Calculated properties

MACE-MPA-0 (machine-learned potential) gives CsTiI3 (P63/mmc, #194) a G_H of 6.70 GPa, a VRH Young's modulus of 17.46 GPa, an elastic stiffness constant C11 of 23.34 GPa, an elastic stiffness constant C12 of 9.50 GPa, an elastic stiffness constant C13 of 10.86 GPa and an elastic stiffness constant C33 of 24.02 GPa. PET-OMat-S (machine-learned potential) predicts that Na2MnS2 (Ibam, #72) (cell parameters taken from Na2CoS2) has a G_H of 13.83 GPa, a VRH Young's modulus of 35.47 GPa, a Poisson's ratio (Hill) of 0.283, a v_L (polycrystal) of 4.069 km s⁻¹, a v_t (polycrystal) of 2.240 km s⁻¹ and a Θ_D (elastic) of 274.3 K. SevenNet-0 (machine-learned potential) predicts that Pd8Ag3 (C2/m, #12) has a G_H of 26.53 GPa, a VRH Young's modulus of 74.51 GPa, a Poisson's ratio (Hill) of 0.405, a v_L (polycrystal) of 3.877 km s⁻¹, a v_t (polycrystal) of 1.552 km s⁻¹ and a Θ_D (elastic) of 207.3 K. PET-MAD-S 1.6 (machine-learned potential) gives Al3Y3AgCuIn (P-6, #174) a G_H of 45.33 GPa, a VRH Young's modulus of 113.8 GPa, an elastic stiffness constant C11 of 128.6 GPa, an elastic stiffness constant C12 of 51.84 GPa, an elastic stiffness constant C13 of 55.52 GPa and an elastic stiffness constant C33 of 113.6 GPa. PET-OMat-S (machine-learned potential) gives Ir3Co4 (R3m) a G_H of 134.3 GPa, a VRH Young's modulus of 337.1 GPa, an elastic stiffness constant C11 of 461.1 GPa, an elastic stiffness constant C12 of 134.3 GPa, an elastic stiffness constant C13 of 114.6 GPa and an elastic stiffness constant C33 of 420.4 GPa. PET-OMat-S (machine-learned potential) predicts that WIr5Al4 (P4/mmm) has a G_H of 134.4 GPa, a VRH Young's modulus of 341.5 GPa, an elastic stiffness constant C11 of 462.8 GPa, an elastic stiffness constant C12 of 114.9 GPa, an elastic stiffness constant C13 of 185.8 GPa and an elastic stiffness constant C33 of 338.0 GPa. MACE-MPA-0 (machine-learned potential) predicts that V2ZrCo3 (P4/mmm, #123) has a G_H of 29.76 GPa, a VRH Young's modulus of 83.68 GPa, an elastic stiffness constant C11 of 160.5 GPa, an elastic stiffness constant C12 of 147.9 GPa, an elastic stiffness constant C13 of 126.9 GPa and an elastic stiffness constant C33 of 216.3 GPa. DFT (r2SCAN) gives CaTiSeO6 (P312) a G_H of 57.49 GPa, a VRH Young's modulus of 148.6 GPa, an elastic stiffness constant C11 of 271.3 GPa, an elastic stiffness constant C12 of 130.0 GPa and an elastic stiffness constant C13 of 59.83 GPa. DFT-LDA predicts that Pb2As2S3Po2 (P-3m1, #164) has a G_H of 26.11 GPa, a VRH Young's modulus of 66.60 GPa, an elastic stiffness constant C11 of 105.2 GPa, an elastic stiffness constant C12 of 30.38 GPa, an elastic stiffness constant C13 of 32.43 GPa and an elastic stiffness constant C33 of 59.17 GPa. DFT (PBEsol) gives Sr3Lu2O5Te (P4/mmm, #123) a G_H of 35.76 GPa, a VRH Young's modulus of 93.79 GPa, an elastic stiffness constant C11 of 151.1 GPa, an elastic stiffness constant C12 of 103.0 GPa and an elastic stiffness constant C13 of 43.39 GPa. PET-OMat-S (machine-learned potential) gives RhCo3Ag3Cu (P-4m2, #115) a G_H of 26.82 GPa, a VRH Young's modulus of 75.71 GPa, an elastic stiffness constant C11 of 150.0 GPa, an elastic stiffness constant C12 of 143.7 GPa, an elastic stiffness constant C13 of 128.2 GPa and an elastic stiffness constant C33 of 184.2 GPa. MACE-MPA-0 (machine-learned potential) gives Na3Ag3As2 (R-3m, #166) a G_H of 9.95 GPa, a VRH Young's modulus of 26.98 GPa, an elastic stiffness constant C11 of 55.18 GPa, an elastic stiffness constant C12 of 20.00 GPa, an elastic stiffness constant C13 of 19.64 GPa and an elastic stiffness constant C33 of 52.43 GPa. DFT (PBEsol) predicts that K2GeBr6 (I4/m) has a G_H of 5.04 GPa, a VRH Young's modulus of 13.48 GPa, an elastic stiffness constant C11 of 22.69 GPa, an elastic stiffness constant C12 of 5.86 GPa and an elastic stiffness constant C13 of 11.60 GPa. MACE-MPA-0 (machine-learned potential) predicts that Mg2Zn3Se4Te (Imm2, #44) has a G_H of 19.91 GPa, a VRH Young's modulus of 52.55 GPa, a Poisson's ratio (Hill) of 0.320, a v_L (polycrystal) of 4.159 km s⁻¹, a v_t (polycrystal) of 2.140 km s⁻¹ and a Θ_D (elastic) of 239.9 K. EAM (force field) gives Fe3Co4Ni5 (Pmm2) a G_H of 61.42 GPa, a VRH Young's modulus of 163.4 GPa, a Poisson's ratio (Hill) of 0.330, a v_L (polycrystal) of 5.294 km s⁻¹, a v_t (polycrystal) of 2.667 km s⁻¹ and a Θ_D (elastic) of 398.4 K. MACE-MPA-0 (machine-learned potential) gives VSi2 (I4/mmm, #139) a G_H of 117.1 GPa, a VRH Young's modulus of 292.2 GPa, an energy relative to the P6422 phase of 58.75 meV per atom and a Poisson's ratio (Hill) of 0.248. Experimentally, VSi2 (P6222) has a shear modulus of 142 GPa, a Young's modulus of 331 GPa and a Poisson's ratio of 0.167. rev-vdW-DF2 predicts that BiI2 (C2/m, #12) has a G_H of 6.48 GPa, a VRH Young's modulus of 16.68 GPa and a Poisson's ratio (Hill) of 0.286. PET-OMat-S (machine-learned potential) predicts that HfTaMn2 (I41/amd, #141) has a G_H of 70.11 GPa, a VRH Young's modulus of 186.6 GPa, a highest Gamma-point phonon wavenumber of the calculated cell of 254.3 1/cm, a relative energy E_rel (reference: P4/mmm ordering) of 4.402 meV per atom, a Poisson's ratio (Hill) of 0.331 and a v_L (polycrystal) of 4.621 km s⁻¹. SevenNet-0 (machine-learned potential) predicts that Lu5CSe4 (I4/m, #87) has a G_H of 36.15 GPa, a VRH Young's modulus of 92.97 GPa, a Poisson's ratio (Hill) of 0.286, a v_L (polycrystal) of 3.583 km s⁻¹, a v_t (polycrystal) of 1.962 km s⁻¹ and a Θ_D (elastic) of 235.1 K. SevenNet-l3i5 (machine-learned potential) predicts that BaAgAlGa2 (Imm2) has a G_H of 13.39 GPa, a VRH Young's modulus of 36.89 GPa, a Poisson's ratio (Hill) of 0.378, a v_L (polycrystal) of 3.416 km s⁻¹, a v_t (polycrystal) of 1.515 km s⁻¹ and a Θ_D (elastic) of 177.9 K. PET-MAD-S 1.6 (machine-learned potential) predicts that CaK2I4 (C2/m, #12) (cell parameters taken from CaTl2I4) has a G_H of 8.09 GPa, a VRH Young's modulus of 19.81 GPa, a Poisson's ratio (Hill) of 0.224, a v_L (polycrystal) of 2.543 km s⁻¹, a v_t (polycrystal) of 1.517 km s⁻¹ and a Θ_D (elastic) of 143.6 K. PET-OMAD-S (machine-learned potential) gives YScTl2S4 (P2/m, #10) a G_H of 29.01 GPa, a VRH Young's modulus of 73.50 GPa, a Poisson's ratio (Hill) of 0.267, a v_L (polycrystal) of 3.936 km s⁻¹, a v_t (polycrystal) of 2.220 km s⁻¹ and a Θ_D (elastic) of 256.1 K. PET-OMat-S (machine-learned potential) gives Ti3Ni2Zn (P4/mmm, #123) a G_H of 37.46 GPa, a VRH Young's modulus of 103.0 GPa, an elastic stiffness constant C11 of 168.4 GPa, an elastic stiffness constant C12 of 120.7 GPa, an elastic stiffness constant C13 of 124.5 GPa and an elastic stiffness constant C33 of 153.4 GPa. MACE-MPA-0 (machine-learned potential) predicts that Y3MnAl3Ga2 (P-62m, #189) has a G_H of 52.77 GPa, a VRH Young's modulus of 129.0 GPa, an elastic stiffness constant C11 of 128.6 GPa, an elastic stiffness constant C12 of 38.74 GPa, an elastic stiffness constant C13 of 54.01 GPa and an elastic stiffness constant C33 of 151.6 GPa.